Computed values

Task: estimate the r²SCAN result for Os2ScTa (Fm-3m, cubic).
Answer: ρ(300 K) 5.4 uOhm cm

Task: estimate the PBEsol result for NaPd2Zn3 (P6/mmm, hexagonal).
Answer: ρ(300 K) 7.0 uOhm cm

Task: estimate the r²SCAN result for SrCu2 (P6/mmm).
Answer: ρ(300 K) 7.7 uOhm cm

Q: What does PBEsol give for H3IrNa (Pm-3m, cubic)?
A: The ρ(300 K) is 1.3 uOhm cm.

Q: What does PBEsol give for Be2Pd3Sr (P6/mmm, hexagonal)?
A: The ρ(300 K) is 9.0 uOhm cm.

Task: estimate the r²SCAN result for IrSiV6 (Pm-3, cubic).
Answer: ρ(300 K) 91.1 uOhm cm

Task: estimate the r²SCAN result for CuGa2Ti (P4/mmm, tetragonal).
Answer: ρ(300 K) 12.7 uOhm cm

Q: What does r²SCAN give for CuK2Sr (R-3m, rhombohedral)?
A: The ρ(300 K) is 6.6 uOhm cm.

Q: What does r²SCAN give for C15 Al2Ca?
A: The ρ(300 K) is 10.1 uOhm cm.

Task: estimate the PBEsol result for Ca3N (P-3m1, trigonal).
Answer: ρ(300 K) 10.2 uOhm cm

Q: What does PBEsol give for B2 AlSc?
A: The ρ(300 K) is 15.5 uOhm cm.

Q: What does r²SCAN give for MgPt (P4/mmm)?
A: The ρ(300 K) is 2.5 uOhm cm.

Experimentally, TiSi2 (Cmcm) has a resistivity of 60 μΩ cm (C49).
Q: What does r²SCAN give for C49 titanium disilicide (Cmcm, orthorhombic)?
A: The ρ(300 K) is 17.1 uOhm cm.

Q: What does r²SCAN give for BeLiPt2 (P4/mmm, tetragonal)?
A: The ρ(300 K) is 3.1 uOhm cm.

Task: estimate the PBEsol result for rock-salt yttrium(III) phosphide.
Answer: ρ(300 K) 19.5 uOhm cm

Q: What does r²SCAN give for ThRh2B2 (I4/mmm)?
A: The ρ(300 K) is 14.0 uOhm cm.

Q: What does PBEsol give for Sc2AlN (P63/mmc)?
A: The ρ(300 K) is 26.9 uOhm cm.

Task: estimate the r²SCAN result for BeCuIrMg (F-43m, cubic).
Answer: ρ(300 K) 7.1 uOhm cm

Q: What does r²SCAN give for Li2PdH (R-3m)?
A: The ρ(300 K) is 4.9 uOhm cm.

Task: estimate the r²SCAN result for Ac2IIr2 (P6_3/mmc, hexagonal).
Answer: ρ(300 K) 167.8 uOhm cm

Task: estimate the r²SCAN result for Li3PbPd4 (P4/mmm, tetragonal).
Answer: ρ(300 K) 8.4 uOhm cm

Q: What does r²SCAN give for InPb (P4/nmm, tetragonal)?
A: The ρ(300 K) is 26.2 uOhm cm.

Q: What does PBEsol give for Al4GaW (P6_322, hexagonal)?
A: The ρ(300 K) is 9.8 uOhm cm.

Q: What does PBEsol give for Li2CdAl (F-43m)?
A: The ρ(300 K) is 6.6 uOhm cm.

Q: What does PBEsol give for AuRhZn2 (P4/mmm, tetragonal)?
A: The ρ(300 K) is 8.8 uOhm cm.

Q: What does PBEsol give for GaHf2Sb3 (P-4m2, tetragonal)?
A: The ρ(300 K) is 26.8 uOhm cm.

Q: What does PBEsol give for AsSiV (P4/nmm, tetragonal)?
A: The ρ(300 K) is 26.7 uOhm cm.

Task: estimate the PBEsol result for Cu2Ge2Sr (I4/mmm, tetragonal).
Answer: ρ(300 K) 10.9 uOhm cm

Task: estimate the PBEsol result for HfNiTi (Ima2, orthorhombic).
Answer: ρ(300 K) 99.5 uOhm cm

Q: What does r²SCAN give for PbSc2Te (P-6m2, hexagonal)?
A: The ρ(300 K) is 38.2 uOhm cm.

Experimentally, CuAl2 (I4/mcm) has a resistivity of 8 μΩ cm (body-centered tetragonal).
Q: What does r²SCAN give for theta-copper dialuminide (I4/mcm, tetragonal)?
A: The ρ(300 K) is 5.6 uOhm cm.

Task: estimate the r²SCAN result for Li4Pt3AuH4 (P4/mmm).
Answer: ρ(300 K) 3.8 uOhm cm